Calculated properties

At the RPBE//rev-vdW-DF2 level, the reaction Al(CH3CH(CH2)CH3)(hfac)* → Al(hfac)* + CH3CH(CH2)CH3* on Al/Cu-terminated η2-CuAl(001) (axes b < c < a) (hfac: hexafluoroacetylacetonate) shows an energy barrier for the surface reaction from the adsorbed initial state of 1.90 eV.

At the optB88-vdW//rev-vdW-DF2 level, dissociation of adsorbed SiHCl3 into SiHCl2* and Cl* on Si-terminated CoSi2(111) bearing 1.3 ⁱPr-amd per nm² (1.49 nm² cell, iPr-amd: N,N'-diisopropylacetamidinate) (remark: the same calculation in rev-vdW-DF2 missed its lab check on clean surfaces' barriers) shows an energy barrier for the surface reaction from the adsorbed initial state of 1.02 eV, an activation barrier for the back reaction starting from separately adsorbed products of 1.91 eV and a TS energy vs. gas-phase reactant of 0.44 eV.

According to rev-vdW-DF2, C6H6(ads) → CHCHCHCHCHCH(ads) on Rh(100) (remark: this method missed its lab check) has an energy barrier for the surface reaction from the adsorbed initial state of 1.60 eV and a TS energy vs. gas-phase reactant of -1.32 eV.

At the RPBE//rev-vdW-DF2 level, the reaction Hf(CH3O)(MeCp)2(CH3)* → Hf(MeCp)2(CH3)* + CH3O* on Hf/N-terminated HfN(100) (remark: the reactant is unbound in this method, so this means little) shows an energy barrier for the surface reaction from the adsorbed initial state of 1.10 eV.

At the RPBE//rev-vdW-DF2 level, the decomposition of CH3OH* to CH2OH* + H* over Ru(0001) in the presence of coadsorbed cyclopentadienyl (Cp) at 1.9 nm⁻² (periodic surface cell of 1.59 square nanometres) (remark: the reactant is unbound in this method, so this means little) shows an energy barrier for the surface reaction from the adsorbed initial state of 0.85 eV.

According to r²SCAN+rVV10//rev-vdW-DF2, dissociation of adsorbed Zr(C2H4)Cl3 into adsorbed ZrCl3 and C2H4 on the Al-terminated (110) surface of D0₂₃ ZrAl3 (remark: the same calculation in rev-vdW-DF2 missed its lab check) has an energy barrier for the surface reaction from the adsorbed initial state of 1.24 eV.

At the RPBE//rev-vdW-DF2 level, cyclo[C(CHCH)CCCHCH](ads) → CHCHCCHCHCC(ads) on the Al-terminated (100) surface of NiAl shows an energy barrier for the surface reaction from the adsorbed initial state of 2.07 eV.

According to rev-vdW-DF2, the reaction Ir(C2H4)2(Cp)* → Ir(C2H4)2* + (Cp)* on Ir(111) precovered with 5.0 O per nm² (periodic surface cell of 1.61 square nanometres) (remark: this method missed its lab check on clean surfaces' barriers; the saddle is mainly another motion than the bond's breaking) has an energy barrier for the surface reaction from the adsorbed initial state of 1.05 eV.

According to RPBE//rev-vdW-DF2, the elementary step CH2NH2* → CH2* + NH2* on RuAl(110) with mixed Al/Ru termination (remark: further bonds break past the saddle) has an energy barrier for the surface reaction from the adsorbed initial state of 1.04 eV.

At the RPBE//rev-vdW-DF2 level, the reaction Ti(CH2)(CH3)Cp2* → Ti(CH3)Cp2* + CH2* on Si/Ti-terminated Ti5Si3(0001) (remark: a bond is so stretched that an adsorbate may be little more than its pieces; the program warned about an electronic state; an adsorbate's ring lies on the surface, and has nearly left its metal; the barrier may be far too high, as the path may not begin at the reactant's lowest pose) shows an energy barrier for the surface reaction from the adsorbed initial state of 0.31 eV.

According to optB88-vdW//rev-vdW-DF2, the surface reaction SiH3F_ads → SiH3_ads + F_ads on NiSi(010) terminated by both Ni and Si atoms (axis convention b < a < c) (remark: the same calculation in rev-vdW-DF2 missed its lab check) has an energy barrier for the surface reaction from the adsorbed initial state of 0.64 eV and a TS energy vs. gas-phase reactant of -0.14 eV.

At the RPBE//rev-vdW-DF2 level, the surface reaction CH3NH2* → CH3NH* + H* over θ-CuAl2(101) (Al/Cu termination) shows an energy barrier for the surface reaction from the adsorbed initial state of 1.12 eV and a TS energy vs. gas-phase reactant of 0.56 eV.

At the optB88-vdW//rev-vdW-DF2 level, the reaction CH3C(CH3)OH* → CH3C(CH2)OH* + H* on Pt(111) (remark: the same calculation in rev-vdW-DF2 missed its lab check) shows an energy barrier for the surface reaction from the adsorbed initial state of 0.84 eV.

At the optB88-vdW//rev-vdW-DF2 level, the reaction Mo(PhMe)2* → Mo(PhMe)* + PhMe* on Mo(110) precovered with 9.1 O per nm² (periodic surface cell of 1.75 square nanometres) (remark: the same calculation in rev-vdW-DF2 missed its lab check on clean surfaces' barriers; includes a transfer of charge that depends on the cell, and is probably overstated; the barrier may be too high, as the path starts above the reactants' lowest state; the path may rise further; only an estimate, as no saddle converged) shows an energy barrier for the surface reaction from the adsorbed initial state of 1.89 eV.

According to RPBE//rev-vdW-DF2, SiH4* dissociation into SiH3* and H* on Si-terminated Mo3Si(110) with 6.7 preadsorbed I atoms per nm² (periodic surface cell of 1.35 square nanometres) (remark: an adsorbed state may be short-lived; the layer rearranges into a higher form than its reference, and a lower one may exist) has an energy barrier for the surface reaction from the adsorbed initial state of 1.52 eV.